We ran ωB97M-V//r2SCAN+rVV10 on O2 on dehydrated amorphous SiO2 with strained, exposed Si and 1.4 free OH/nm² (coverage 0.69 per nm², intact) (remark: the same calculation in r2SCAN+rVV10 missed its lab check; one small patch, and a learned potential made the glass; the surface is metastable, as it has a lower form) and found that its binding energy to the surface (negative if bound) is -0.21 eV.

When thermal atomic layer deposition of Ru on Ru(0001) from RuO4 and NH3, with RuO4 dosed first (doses: 10 Pa for 2 s then 100 Pa for 10 s, with 5 s purges) is calculated with a mean-field microkinetic model on rev-vdW-DF2 (worse than guessing on published processes) (remark: this model missed its lab check; no growth of Ru, with solid RuO2 favoured; that may be false, as this functional puts deposition too far uphill), the net per-cycle Ru growth at 100 °C is 0.00 atoms/nm², the net per-cycle Ru growth at 200 °C is 0.00 atoms/nm² and the net per-cycle Ru growth at 300 °C is 0.043 atoms/nm².

We ran LAK + Landauer transport on the Ir2Si-terminated MnP-type IrSi(101) / 7.3 Cl atoms per nm² / Ir2Si-terminated MnP-type IrSi(101) junction (listed from the bottom up, close-packed rows parallel, the two leads twinned) (remark: the same calculation in r2SCAN missed its lab check on sharp joins of pure metals; an idealized interface; may not be converged) and found that its RA is 8.06 fΩ m², its mean electron reflectance is 65.5 % and its conductance per area from the Landauer formula is 0.08127 ×10¹⁵ S/m².

When the splitting of the Si–Si bond of the SiGe model cluster SiH2(OH)-Si(GeH3)3 in water with HF2⁻ as the etching species (3 further explicit waters, etchant at 1 mol/L, associative path) is calculated with B3LYP-D4/C-PCM (remark: this method missed its lab check), the Gibbs free energy at 25 °C of the upper point relative to the lower point (points taken from the ωB97M-V barrier) is 66.9 kJ mol⁻¹.